Calculated properties

Calculations on the reaction Mo(CO)6 → Mo(CO)5* + CO* at a full inhibitor layer of 1,2,4-triazole (bound by triazole → C2H2N3* + ½ H2; 5.6 per nm²), less one molecule per cell, on clean (100) surface of TiN (1.78 nm² cell) with optB88-vdW//r²SCAN+rVV10 (remark: not checked against measurements; from a constrained structure, not a true saddle; its electronic state is in doubt) yield an ETS − E(separated reactants) of 3.40 eV, an activation energy from the adsorbed state of 4.38 eV and a ΔE‡ shift of the TS level by the inhibitor (inhibited − uninhibited, best site on each) of 4.22 eV.
With transition-state theory on optB88-vdW//r²SCAN+rVV10, we obtain for the reaction F* + MoOCl4 → MoOFCl4* (bound by one of its O in the place of that F) on amorphous SiO2 slab terminated by 4.1 F per nm² (1.45 nm² cell, gas at 10 Pa) (remark: r2SCAN+rVV10 missed its lab check on sticking probabilities; one patch of a glass that a learned potential made; the product can fall back, so it assumes a further step that takes 1 s; the slab has a lower form; with estimated vibrations) a lg(r_net / s⁻¹) per site, competing pathways excluded, T = 150 °C of -12.9, a lg(r_net / s⁻¹) per site, competing pathways excluded, T = 250 °C of -13.1, a lg(r_net / s⁻¹) per site, competing pathways excluded, T = 350 °C of -13.3 and a lg(r_net / s⁻¹) per site, competing pathways excluded, T = 450 °C of -13.3.
Calculations on the reaction O-H* + Y(MeCp)3 → O-Y(MeCp)2* + MeCpH (Y(MeCp)3 = tris(methylcyclopentadienyl)yttrium) at a full inhibitor layer of butanethiol (bound by BuSH + OH* → C4H9S* + H2O; 3.3 per nm²), less one molecule per cell, on amorphous HfO2 with 6.7 OH per 100 Å² of surface (1.19 nm² cell, gas at 10 Pa) with transition-state theory on HSE06-D3(BJ)//r²SCAN+rVV10 (remark: not checked against measurements; one patch of a glass that a learned potential made; the separated products may be too high; with estimated vibrations) yield a kB T² d ln k_des/dT for the gaseous product at 250 °C of 0.74 eV and a base-10 logarithm of the product desorption rate constant in s⁻¹ at 250 °C of 9.9.
With transition-state theory on rev-vdW-DF2//r²SCAN+rVV10, we obtain for the reaction HfCp(OMe)3 → Hf(C5H5)(OMe)2* + OMe* (HfCp(OMe)3 = (cyclopentadienyl)trimethoxohafnium) at a full inhibitor layer of aniline (bound by aniline → C6H6N* + ½ H2; 5.4 per nm²), less one molecule per cell, on bare Cu(111) surface (1.48 nm² cell, gas at 10 Pa) (remark: not checked against measurements; a structure isn't fully relaxed; from a constrained structure, not a true saddle; with estimated vibrations) a log10(k/s⁻¹) from the adsorbed state at 250 °C of -15.5.
Calculations on the reaction C8H17S* + H2O → OctSH + OH* at a full inhibitor layer of 1-octanethiol (bound by OctSH → C8H17S* + ½ H2; 5.7 per nm²) on bare Ru(0001) surface (1.57 nm² cell, gas at 10 Pa) with transition-state theory on r²SCAN+rVV10 (remark: this method missed its lab check on layers' densities and losses) yield an Arrhenius activation energy of the surface reaction starting from the adsorbed state at 250 °C of 1.87 eV, a base-10 logarithm of the Arrhenius A factor for reaction from the adsorbed precursor state in s⁻¹ at 250 °C of 12.2, a log10(k/s⁻¹) from the adsorbed state at 250 °C of -5.8, a lg(k_rev/s⁻¹), T = 250 °C of 12.5, a kB T² d ln k_des/dT for the gaseous product at 250 °C of 1.10 eV and a log10 A (s⁻¹) for desorption of the gaseous product at 250 °C of 20.2.
Calculations on the reaction MoO2Cl2 → MoO2Cl* + Cl* at a full inhibitor layer of aniline (bound by aniline → C6H6N* + ½ H2; 3.5 per nm²) on W(110), with half a layer of O in threefold hollows (2×1) (1.70 nm² cell) with r²SCAN+rVV10 (remark: not checked against measurements) yield an energy of the adsorbed products relative to the separated reactants of 0.06 eV.
Calculations on the reaction O-H* + ZnEt2 → O-ZnEt* + C2H6 (ZnEt2 = diethylzinc) at a full inhibitor layer of (dimethylamino)trimethylsilane (bound by SiMe3(NMe2) + H* → SiC3H9* + C2H7N; 2.7 per nm²), less one molecule per cell, on amorphous Al2O3 with 7.2 OH per nm² (1.11 nm² cell, gas at 10 Pa) with transition-state theory on r²SCAN+rVV10 (remark: not checked against measurements; one patch of a glass that a learned potential made; the slab has a lower form; with estimated vibrations) yield an Arrhenius activation energy of the surface reaction starting from the adsorbed state at 250 °C of 0.42 eV, a base-10 logarithm of the Arrhenius A factor for reaction from the adsorbed precursor state in s⁻¹ at 250 °C of 13.2, a log10(k/s⁻¹) from the adsorbed state at 250 °C of 9.1, a lg(k_rev/s⁻¹), T = 250 °C of -4.9, a kB T² d ln k_des/dT for the gaseous product at 250 °C of 0.30 eV and a log10 A (s⁻¹) for desorption of the gaseous product at 250 °C of 14.9.
With transition-state theory on r²SCAN+rVV10, we obtain for the reaction HfCl4 → HfCl3* + Cl* at a full inhibitor layer of butylphosphonic acid (bound by BuPO3H2 → PC4H10O3* + ½ H2; 4.8 per nm²), less one molecule per cell, on bare Pt(111) surface (1.67 nm² cell, gas at 10 Pa) (remark: not checked against measurements; an unconfirmed saddle; the reference layer relaxed to a lower form; with estimated vibrations) an Arrhenius activation energy of the surface reaction starting from the adsorbed state at 250 °C of 0.94 eV, a base-10 logarithm of the Arrhenius A factor for reaction from the adsorbed precursor state in s⁻¹ at 250 °C of 13.1, a log10(k/s⁻¹) from the adsorbed state at 250 °C of 4.1, a lg(k_rev/s⁻¹), T = 250 °C of 5.6 and a log10(forward TOF / s⁻¹) at 250 °C, without the back reaction of 3.8.